Computed values

- cubic Ge (Ia-3), at 8 GPa: DFT-PBEsol density 6.378 g/cm³, mean distance to the nearest neighbour 2.406 Å, shortest distance from Ge to another atom 2.406 Å [experiment: Ge (δ, cubic, Ia-3): density = 5846 kg/m³, or 5.846 g/cm³ (metastable, decompressed from high pressure)]